DFT results

trigonal InGa₃Se₄ (#156) by SevenNet-l3i5+D3(BJ) (machine-learned potential) (remark: without LO-TO splitting) → maximum zone-center phonon frequency (no LO-TO splitting) 279 cm⁻¹